Calculated properties

DFT (PBEsol) gives the magnesium indium oxide MgIn2O4 (Cmcm, No. 63) (remark: without LO-TO splitting) a highest optical phonon frequency at Γ of 604 cm^-1. SOGGA gives Mg3ZnO4 (P4/nmm) a cell volume per atom of 9.4 Å³ per atom. PET-OMat-S (machine-learned potential) gives intermetallic Ir2In3 (P-3m1, No. 164) a lowest zone-centre optic mode frequency (negative when imaginary) of 82.85 cm^-1. r2SCAN+SOC predicts that the copper uranium oxide Cu3UO4 (I4/mmm, No. 139) (remark: doubtful) has an electronic DOS in a window of about ±0.2 eV centered on the Fermi energy of 0.180 states/eV per atom. BEEF-vdW predicts that the zirconium palladium silicide ZrPd3Si2 (P6/mmm, No. 191) has a cell volume per atom of 16.4 Å³ per atom. Stillinger-Weber (force field) gives Cd4Zn3S6Se (R3m, No. 160) (+1% equibiaxial strain in (0001), other strain components zero) an elastic strain energy of 2.506 meV/atom and an average in-plane stress (tensile positive) of 1.726 GPa. HSEsol predicts that HfO2 (Pca21) (+1.2% shear strain between [100] and [010]) has a theoretical direct band gap of 6.137 eV. As measured, unstrained HfO2 (phase not stated) has a smallest direct gap of 5.9 eV. DD-RSH-CAM gives the cesium rubidium telluride CsRbTe (P4/nmm, No. 129) (+3% (001) biaxial strain) a theoretical band-gap energy of 3.63 eV. PET-MAD-S 1.6 (machine-learned potential) predicts that Cu2Ga2Te3S (C2, No. 5) has a bulk modulus B of 57 GPa. DFT (PBEsol) predicts that the cesium sodium rhodium chloride Cs2NaRhCl6 (Fm-3m, No. 225) has a second-order elastic constant C44 of 11.83 GPa, a Poisson's ratio (Voigt–Reuss–Hill average) of 0.268, an aggregate compressional wave velocity V_P of 3.312 km s⁻¹, a polycrystalline shear wave velocity of 1.865 km s⁻¹ and an elastic Debye temperature θ_D of 207.4 K. r2SCAN meta-GGA gives Rb2SeBr4 (I4/mmm) (+2% biaxial strain in the (110) plane, other dimensions held) an elastic strain energy of 2.187 meV/atom and an average in-plane stress (tensile positive) of 0.431 GPa. SevenNet-0 (machine-learned potential) gives PdPt7Ge2 (Cm) a cell volume per atom of 16.6 Å³ per atom. DFT (PBEsol) gives the potassium lanthanum indium iodide KLaIn2I6 (R3, No. 146) a cell volume per atom of 46.0 Å³ per atom. TM predicts that Cs2AgRhCl6 (Fm-3m) has a hole effective mass (harmonic mean over directions) of 3.020 m₀. HISS+SOC predicts that In3GaSeS3 (Pm, No. 6) has a theoretical band-gap energy of 2.96 eV. r2SCAN meta-GGA gives intermetallic LuCuGa (P6_3/mmc, No. 194) a theoretical band-gap energy of 0.00 eV. HISS gives ZrCuAl5 (P4/mmm) a cell volume per atom of 16.7 Å³ per atom. HSE06 hybrid DFT gives intermetallic PtSn4 (Ccce, No. 68) an electronic DOS in a window of about ±0.4 eV centered on the Fermi energy of 0.261 states/eV per atom. DFT (PBEsol) predicts that Ga2AlNAs2 (P3m1, No. 156) has a cell volume per atom of 18.8 Å³ per atom. r2SCAN meta-GGA predicts that AlTaO4 (I41md) has a theoretical band-gap energy of 3.22 eV. PET-OMat-S (machine-learned potential) predicts that intermetallic NiAu8 (I4/mmm, No. 139) has a lowest zone-centre optic mode frequency (negative when imaginary) of 50.58 cm^-1. r2SCAN meta-GGA predicts that Ca3AuN (Pm-3m) (-1.2% uniaxial strain along [001]) has a ρ_calc of 4.990 g/cm^3, an average distance from each atom to its closest neighbor of 2.590 Å, a minimum distance from Ca to its nearest neighbors of 2.374 Å, a longest center-to-vertex distance in the Ca coordination polyhedron of 2.409 Å and an average lateral strain of 0.244 %. r2SCAN meta-GGA gives Pb3SnSeTe3 (P4/mmm, No. 123) (+2% (001) biaxial strain) an elastic strain energy of 9.761 meV/atom and an average in-plane stress (tensile positive) of 2.241 GPa. DFT (PBEsol) predicts that Li2YLuSeS3 (Pm, No. 6) has a polycrystalline shear wave velocity of 2.606 km s⁻¹ and an elastic Debye temperature θ_D of 317.9 K.